Calculations on gaseous NbCl5(NMe3)⁺ (doublet, in loosely held pieces, cation of: pentachloro(trimethylamine)niobium) with ωB97X-D3(BJ) yield a charge on the Nb atom from Hirshfeld population analysis (HPA) of 0.75 e, a least positive chlorine partial atomic charge (Hirshfeld) of -0.24 e, a maximum Hirshfeld partial charge among the Cl atoms of -0.07 e, an integrated spin density on the Nb atom (Hirshfeld partitioning) of 0.00 and an unpaired spin population on each chlorine from Hirshfeld analysis of 0.00.